r2SCAN gives PtRh2Nb [P4/mmm] (remark: metallic, and in good metals electrons carry most of the heat) an electronic thermal conductivity by Wiedemann Franz at 300 K of 41 W/(m K), a bulk over shear modulus of 1.94, a longitudinal sound speed of 5.80 km/s, a transverse sound speed of 3.21 km/s, a mean sound speed of 3.57 km/s, a Debye temperature of 433 K and a minimum lattice thermal conductivity of 1.1 W/(m K). r²SCAN+rVV10 predicts that YbPrSe3 [Cmcm] has a shear modulus of 27.1 GPa, a Young's modulus of 71.4 GPa, a Poisson ratio of 0.32, a density of 6.93 g/cm³, a hydrostatic bulk modulus of 64.7 GPa and a universal anisotropy index of 0.54. r2SCAN predicts that Ni5AlAs2 [Immm] has an elastic constant (C11) of 227 GPa, an elastic constant (C12) of 129 GPa, an elastic constant (C13) of 127 GPa, an elastic constant (C22) of 260 GPa, an elastic constant (C23) of 115 GPa and an elastic constant (C33) of 321 GPa. r2SCAN gives AuFe2Hf3 [P4/mmm] a sizes of spin moments (with spin-orbit coupling, Fe) of 1.60 μB. r2SCAN gives SnMg2Rb3F9 [P-3m1] an electrons per atom (filled shells, Rb 4p) of 6.0, a band centre from the valence band top (filled shells, Rb 4p) of -9.58 eV, an electrons per atom (filled shells, Sn 5s) of 1.8, a band centre from the valence band top (filled shells, Sn 5s) of -3.20 eV, an electrons per atom (filled shells, Sn 5p) of 0.7 and a band centre from the valence band top (filled shells, Sn 5p) of -4.95 eV. r²SCAN+rVV10 predicts that Al2NaRbBr8 [R-3] has a mean Bader basin volume (Rb) of 30.8 Å³, a mean Bader basin volume (Na) of 9.8 Å³, a mean Bader basin volume (Al) of 5.3 Å³ and a mean Bader basin volume (Br) of 40.8 Å³. r²SCAN+U gives Mo2VO6 [P42/mnm] a sunlight absorbed by an opaque piece of 71 %, a daylight through a 10 nm film of 79 %, a width of hyperbolic range of 0.00 eV and a mean interband ε2 from 800 to 2500 nm of 12. r2SCAN gives USrNa2S4 [I-4m2] a sizes of spin moments (with spin-orbit coupling, U) of 1.83 μB and a net spin moment (with spin-orbit coupling) of 1.92 μB per formula unit. r²SCAN shifted to the HSE06 gap with spin–orbit coupling gives CdBiKCl6 [P-31c] a refractive index at long wavelengths of 1.87, an electronic permittivity of 3.50, a refractive index at 589 nm of 1.94, a birefringence at long wavelengths of 0.038, a birefringence at 589 nm of 0.045 and a Abbe number of 17. r²SCAN+rVV10 predicts that Ba5Sb2OS [P4/mmm] has a bulk over shear modulus of 1.70, a longitudinal sound speed of 3.74 km/s, a transverse sound speed of 2.14 km/s, a mean sound speed of 2.38 km/s, a Debye temperature of 215 K and a minimum lattice thermal conductivity of 0.41 W/(m K). r2SCAN gives KPt(PO4)2 [P-3] a field gradient Vzz (K) of 2.43 ×10²¹ V/m², a field gradient's asymmetry (K) of 0.00, a quadrupole coupling size (K) of 3.54 MHz, a highest NQR line (K) of 1.77 MHz, a field gradient Vzz (P) of -4.57 ×10²¹ V/m² and a field gradient's asymmetry (P) of 0.00. r²SCAN+rVV10 gives C4H10N4Na2O7 [P-1] a mean Bader basin volume (Na) of 8.7 Å³, a mean Bader basin volume (C) of 7.7 Å³, a mean Bader basin volume (O) of 16.7 Å³, a mean Bader basin volume (N) of 9.4 Å³ and a mean Bader basin volume (H) of 4.3 Å³. r2SCAN predicts that Zn2Na2KF7 [I4/mmm] has an electron mass (in the ab plane) of 0.51 m_e and an electron mass (along c) of 0.54 m_e. r2SCAN predicts that TiCu2Rb2S4 [P42/mcm] has a hole mass (in the ab plane) of 1.2 m_e and a hole mass (along c) of 3.9 m_e. r2SCAN predicts that LiAcMgSe3 [P21/m] has a field gradient Vzz (Li) of 0.021 ×10²¹ V/m², a field gradient's asymmetry (Li) of 0.35, a quadrupole coupling size (Li) of 0.020 MHz, a highest NQR line (Li) of 0.010 MHz, a field gradient Vzz (Mg) of -0.61 ×10²¹ V/m² and a field gradient's asymmetry (Mg) of 0.51. r2SCAN gives Ir2Ga5 [C2/c] a mean Bader charge (Ir) of -1.36 e and a mean Bader charge (Ga) of 0.54 e. r2SCAN gives CdSrP2O7 [P21/c] an electron density of states mass of 0.58 m_e, an effective density of conduction states at 300 K of 1.1e+19 per cm³, a distance to the next conduction band of 0.52 eV, a hole mass of 7.2 m_e, a hole density of states mass of 9.9 m_e and an effective density of valence states at 300 K of 7.8e+20 per cm³. r²SCAN+rVV10 gives C12H7Cl4NO2S [P-1] a quadrupole coupling size (S) of 8.03 MHz and a highest NQR line (S) of 4.03 MHz. r2SCAN predicts that MgZrRh2 [Fm-3m] has a bulk modulus of 163 GPa. r2SCAN predicts that Cu2Ir2La3Si4 [Immm] has a states at Fermi level with spin-orbit coupling of 0.55 per eV per atom and a cohesive energy with spin-orbit coupling of 5.49 eV/atom. r2SCAN predicts that Ga5RhY3 [P-62m] has a resistivity times mean free path along worst axis of 28.8 ×10⁻¹⁶ Ω m². r2SCAN gives WN2 [P6422] a distance to the next valence band of 0.00 eV. r2SCAN gives Co3Rh [Pm-3m] a site moments (Co) of 2.12 μB and a site moments (Rh) of 0.87 μB. r²SCAN+rVV10 predicts that RaN2H14B2 [Pnc2] has a field gradient Vzz (N) of -7.22 ×10²¹ V/m², a field gradient's asymmetry (N) of 0.07, a quadrupole coupling size (N) of 3.57 MHz and a highest NQR line (N) of 2.73 MHz. r2SCAN gives SrCoCuGe2 [I-4m2] a field gradient Vzz (Sr) of -0.98 ×10²¹ V/m², a field gradient's asymmetry (Sr) of 0.13, a quadrupole coupling size (Sr) of 7.25 MHz, a highest NQR line (Sr) of 1.21 MHz, a field gradient Vzz (Co) of -5.65 ×10²¹ V/m² and a field gradient's asymmetry (Co) of 0.06. r²SCAN with spin–orbit coupling gives Y2CrN3 [Immm] a magnetic anisotropy constant of 0.20 MJ/m³ and a magnetic anisotropy energy of 0.098 meV per magnetic atom. r2SCAN predicts that Ca2PbOsO6 [R3] has an energy of formation of -2.02 eV/atom. r2SCAN predicts that EuBe2B2O6 [Fddd] has a volume of 10.2 Å³/atom. r2SCAN gives NiP4 [C2/m] a width of hyperbolic range of 0.00 eV and a mean interband ε2 from 800 to 2500 nm of 28. r²SCAN shifted to the HSE06 gap with spin–orbit coupling predicts that SrPb2Br6 [R-3m] has a refractive index at long wavelengths of 2.08, an electronic permittivity of 4.35, a refractive index at 589 nm of 2.20, a birefringence at long wavelengths of 0.101, a birefringence at 589 nm of 0.125 and a Abbe number of 12. r2SCAN predicts that PdV2N [Pmmn] has a net moment of 0.00 μB/atom. r2SCAN predicts that Ag3S2 [Fdd2] has a wavelength (dip in reflectance) of 500 nm and a reflectance (dip in reflectance) of 17 %.